DFT results

Task: estimate the DFT-HSE06 result for the (010) face of HgAg2SiSeTe3 (space group Cm, monoclinic) (13.1 Å film).
Answer: ionization energy 5.87 eV

Task: estimate the rev-vdW-DF2 result for the (100) face of GeSi2 (space group P21/m, monoclinic) (11.0 Å film, hydrogen-capped).
Answer: ionization energy 5.00 eV

Task: estimate the rMS-RPBEl result for a two-dimensional crystal of MoWSeTe3 (remark: doubtful).
Answer: ionization energy 4.95 eV

Task: estimate the DFT (LDA) result for the (11-20) surface of Al4NP3 (space group R3m) (7.4 Å film).
Answer: ionization energy 5.84 eV

Q: What does TPSS give for the (001) surface of cotunnite PbCl2 (space group Pnma) (10.0 Å film)?
A: The ionization energy is 7.17 eV.

Task: estimate the DFT-HSE06 result for the (100) face of Zn2Cd3S3Se2 (space group Imm2, orthorhombic) (4.0 Å film).
Answer: ionization energy 6.24 eV

Task: estimate the N12 result for the (100) face of HgTl2GeTe4 (space group I-42m, tetragonal) (4.2 Å film).
Answer: ionization energy 4.73 eV

Q: What does AM05 give for the (010) face of OsK2Cs2O4 (space group C2/m, monoclinic) (9.6 Å film)?
A: The ionization energy is 1.72 eV.